DFT results

When the reaction Mo(C6H6)2 → C12H11Mo* + H* (by C-H scission) at a full inhibitor layer of (dimethylamino)trimethylsilane (bound by SiMe3(NMe2) → SiC5H14N* + ½ H2; 2.0 per nm²), less one molecule per cell, on bare Mo(110) surface (A = 1.54 nm², P = 10 Pa) is calculated with transition-state theory on optB88-vdW//r²SCAN+rVV10 (remark: not checked against measurements; a structure isn't fully relaxed; with estimated vibrations), the log10 of the site-normalized net reaction rate in s⁻¹ at 150 °C, with competing channels neglected is 4.2, the log10 of the site-normalized net reaction rate in s⁻¹ at 250 °C, with competing channels neglected is 4.2 and the log10 of the site-normalized net reaction rate in s⁻¹ at 350 °C, with competing channels neglected is 4.1.
We ran harmonic transition-state theory on optB88-vdW//rev-vdW-DF2 on the reaction IrCp(CO)2* → IrCp(CO)* + CO* on Ir(111) (remark: the same calculation in rev-vdW-DF2 missed its lab check on barriers) and found that its log10 k_fwd (s⁻¹) at 200 °C is 10.1, its log10 k_fwd (s⁻¹) at 300 °C is 10.7, its log10 k_fwd (s⁻¹) at 400 °C is 11.1, its log10 of the reverse reaction rate per site in s⁻¹ at unit coverages and 300 °C is 6.0 and its log10 of the reactive uptake coefficient per gas-surface collision at T = 300 °C is 0.0.
We ran HSE06 on r²SCAN geometries on an In atom (bonded to 6 O; 3.82 Å from the defect) at an O vacancy holding one H (charge +1; as H on metal; the missing O was bonded to 3 In; nearest metals In at 2.1 Å, In at 2.3 Å, In at 3.1 Å, In at 3.7 Å and In at 3.9 Å) in amorphous In2O3 (remark: such values missed their lab check, which had only other elements; a learned potential made the glass; includes a lasting rearrangement of the glass) and found that its ¹¹⁵In NMR quadrupolar coupling parameter C_Q is -174 MHz.
We ran DD-PBE0 on r²SCAN geometries on an extra Ni atom in amorphous CaMgSi2O6 (charge +1, mean over cells) (remark: not checked against measurements; a learned potential made the glass) and found that its Em (10 Å, from lowest-energy site) is 1.31 eV.
When one Cr atom on free-standing monolayer 1H-MoS2 with a 21.8° tilt boundary of pentagons and heptagons, with S-S bonds (at the transition state for passing through) is calculated with r²SCAN+rVV10, the vertical distance from the sheet midplane is 0.80 Å, the net atomic charge of Cr from Bader analysis is 1.08 e, the Hirshfeld moment on Cr is 2.77 μB, the total spin moment M_tot is 0 μB, the nearest-neighbour Cr–S distance is 2.21 Å and the nearest-neighbour Cr–Mo distance is 2.62 Å.
We ran r²SCAN on r²SCAN+rVV10 geometries on a Ga atom (in C4H10Ga; bonded to 2 C, and to Cl of the surface) of reacted GaEt3 (split into C4H10ClGa (with Cl from the slab, with no bond to the surface) and C2H5 (on Si)) on Cl/Si(100)-(2×1) (1 ML, one Cl per dimer atom) (areal coverage of 0.85 per square nanometer) (remark: other products may be lower) and found that its ground-state q_Bader(Ga) is 1.29 e, its Bader charge of Ga with the core hole (hole charge included) is 1.55 e and its Bader electron gain ΔN of the adsorbate in response to core ionization (overestimates the transferred charge) is 0.28.
When the gas-phase dissociative ionization e⁻ + Co(EtCp) → Co⁺ + EtCp + 2 e⁻ is calculated with B2GP-PLYP-D3(BJ)//ωB97X-D3(BJ) (remark: not checked against measurements), the thermodynamic threshold (T = 0 K) is 10.29 eV.
We ran RPBE//rev-vdW-DF2 on the reaction Ru(CH2CHCHCH2)(PhEt)* → Ru(cyclo[C(CHCH3)CHCHCHCHCH])(CH2CHCHCH2)* + H* on Ru(0001) precovered with 3.8 NH per nm² (1.59 nm² cell, PhEt: ethylbenzene) (remark: the reactant is unbound in this method, so this means little) and found that its reaction barrier measured from the adsorbed reactant is 0.21 eV.